Simulation summary

Q: What does r2SCAN+DMFT at 600 K with a fixed double counting give for Al₃Fe₄Si (No. 123)?
A: The relative change in resistivity for a tenfold reduction in the assumed scattering rate is 44 % and the κ_el (DMFT, PM phase, T = 600 K) is 17.8 W m⁻¹ K⁻¹.

Task: estimate the r2SCAN+U result for As₄Cd₃Ni₃O₁₆ (No. 14).
Answer: Λ_50 (r2SCAN+U phonon BTE, 300 K) 1.8 nm and r2SCAN+U BTE 4ph share of heat-carrying phonon scattering at room temperature 28.1 %

Q: What does r2SCAN+U give for the (201) surface of Ni2AlO2(BO3) (Pbam)?
A: The valence band maximum below the vacuum level is 5.5 eV.

Q: What does r²SCAN give for Ag₁₅Na₂Sr₂ (No. 166)?
A: The shear modulus G is 25 GPa and the Young's modulus E is 66 GPa.

Q: What does r²SCAN give for Mg2Ru3O8 (C2/m)?
A: The volume per atom is 11 A^3/atom.

Task: estimate the r²SCAN result for the (11-22) surface of UIr3B2 (P6/mmm).
Answer: E_surf 2.1 J m-2

Q: What does AMSET without the carriers' screening of phonons (r2SCAN's bands fitted to HSE06's, with spin-orbit coupling) give for KNbSe₂ (No. 194)?
A: The AMSET hole drift mobility at T = 600 K is 65 cm²/Vs, the AMSET-calculated p-type power factor maximized over carrier concentration at 600 K is 27.7 μW/(cm K²), the S (AMSET, p = 10¹⁹ cm⁻³, T = 600 K) is 403 μV K⁻¹, the peak p-type ZT at 600 K with an assumed lattice thermal conductivity is 1.10, the hole mobility μ_h at 600 K along the second-highest-mobility axis (AMSET) is 79 cm²/Vs and the Fröhlich scattering rate for holes in the pristine material at 600 K is 40.9 per ps.

Task: estimate the r²SCAN result for Mg₆SSe₅ (No. 157).
Answer: mass per unit volume 3.09 g/cm3, signed distance to the hull of all other phases (positive above) 6 meV per atom and cohesive energy E_c 3.66 eV per atom

Q: What does Boltzmann equation in r2SCAN+rVV10 give for AlCuTe₂ (No. 122)?
A: The off-diagonal share of the lattice thermal conductivity at room temperature from r2SCAN Boltzmann transport is 1.00 %, the κ_L,max/κ_L,min at room temperature (r2SCAN, BTE) is 1.03, the minimum principal component of κ_ph(300 K) from the BTE at the r²SCAN level is 10.71 W m⁻¹ K⁻¹, the average frequency-normalised phonon linewidth at room temperature (Boltzmann transport, r2SCAN) is 0.90 % and the lattice thermal conductivity (κ_xx + κ_yy + κ_zz)/3 at room temperature (r2SCAN, BTE) is 10.94 W m⁻¹ K⁻¹.
When AlCuTe2 (I-42d) is measured, the thermal conductivity is 0.0325 W/(cm K) (chalcopyrite).

Q: What does G0W0 with spin-orbit coupling give for BaBi2Ta2O9 (I4/mmm)?
A: The calculated band gap is 3.1 eV.

Task: estimate the HSE result for CdPo (No. 216).
Answer: calculated direct band gap 0.18 eV and calculated band gap including spin-orbit coupling 0.00 eV

Task: estimate the r²SCAN result for CsPd2Sb (Pmmn).
Answer: volume per atom 30 A^3/atom